DFT results

Formula	Space group	Functional	Result
WRh3	Pmmn, No. 59	r2SCAN meta-GGA	avg. Bader vol. (W) 13.1 Å³; avg. Bader vol. (Rh) 14.4 Å³
AgPbZnCl5	C2/c, No. 15	r2SCAN+rVV10	avg. Bader vol. (Ag) 24.0 Å³; avg. Bader vol. (Pb) 24.7 Å³; avg. Bader vol. (Zn) 12.7 Å³; avg. Bader vol. (Cl) 31.7 Å³
MgPu2Br6	C2/m	r2SCAN+rVV10	avg. Bader vol. (Mg) 6.0 Å³; avg. Bader vol. (Pu) 23.7 Å³; avg. Bader vol. (Br) 36.6 Å³
CsTl6Bi2	P4/mmm, No. 123	r2SCAN+rVV10	avg. Bader vol. (Cs) 39.8 Å³; avg. Bader vol. (Tl) 31.2 Å³; avg. Bader vol. (Bi) 41.8 Å³
C7H4Ag2O6S	P-1, No. 2	r2SCAN+rVV10	avg. Bader vol. (Ag) 18.6 Å³; avg. Bader vol. (H) 4.7 Å³; avg. Bader vol. (C) 9.6 Å³; avg. Bader vol. (O) 14.7 Å³; avg. Bader vol. (S) 5.2 Å³
ScRh5Al4	P4/mmm, No. 123	r2SCAN meta-GGA	avg. Bader vol. (Sc) 9.6 Å³; avg. Bader vol. (Rh) 21.5 Å³; avg. Bader vol. (Al) 5.3 Å³
K3LiSiO4	P21/c	r2SCAN meta-GGA	avg. Bader vol. (K) 19.0 Å³; avg. Bader vol. (Li) 3.0 Å³; avg. Bader vol. (Si) 2.9 Å³; avg. Bader vol. (O) 18.5 Å³
RbNiVO4	R-3, No. 148	r2SCAN+U	avg. Bader vol. (Rb) 26.1 Å³; avg. Bader vol. (Ni) 8.6 Å³; avg. Bader vol. (V) 7.4 Å³; avg. Bader vol. (O) 14.9 Å³
C14H10AgN5O3S2	P2/c, No. 13	r2SCAN+rVV10	avg. Bader vol. (Ag) 22.1 Å³; avg. Bader vol. (C) 10.0 Å³; avg. Bader vol. (O) 16.1 Å³; avg. Bader vol. (N) 10.6 Å³; avg. Bader vol. (H) 5.6 Å³; avg. Bader vol. (S) 25.6 Å³
LaZn2GaGe	P4/nmm, No. 129	r2SCAN meta-GGA	avg. Bader vol. (La) 22.8 Å³; avg. Bader vol. (Zn) 16.1 Å³; avg. Bader vol. (Ga) 19.4 Å³; avg. Bader vol. (Ge) 23.2 Å³
Tl2Cu2CrSe4	C2/m, No. 12	r2SCAN meta-GGA	avg. Bader vol. (Tl) 28.5 Å³; avg. Bader vol. (Cu) 12.8 Å³; avg. Bader vol. (Cr) 11.1 Å³; avg. Bader vol. (Se) 26.8 Å³
HfTaMo14	Cmmm, No. 65	r2SCAN meta-GGA	avg. Bader vol. (Hf) 13.1 Å³; avg. Bader vol. (Ta) 15.4 Å³; avg. Bader vol. (Mo) 16.3 Å³
BaPdIn2Sn	I4mm, No. 107	r2SCAN meta-GGA	avg. Bader vol. (Ba) 27.8 Å³; avg. Bader vol. (Pd) 25.4 Å³; avg. Bader vol. (In) 25.2 Å³; avg. Bader vol. (Sn) 32.1 Å³
PbZrS3	Pnma, No. 62	r2SCAN meta-GGA	avg. Bader vol. (Pb) 25.6 Å³; avg. Bader vol. (Zr) 12.5 Å³; avg. Bader vol. (S) 28.3 Å³
TbNi3Ga2	P6/mmm, No. 191	r2SCAN meta-GGA	avg. Bader vol. (Tb) 16.6 Å³; avg. Bader vol. (Ni) 14.0 Å³; avg. Bader vol. (Ga) 14.6 Å³
RhPt2Zn3	P4/mmm, No. 123	r2SCAN meta-GGA	avg. Bader vol. (Rh) 16.1 Å³; avg. Bader vol. (Pt) 18.3 Å³; avg. Bader vol. (Zn) 10.0 Å³